Calculations on Co4Pd (space group R-3m) with optPBE-vdW (remark: doubtful: it includes the strain energy of another functional's geometry) yield a formation energy from the elements of 0.1 eV per atom.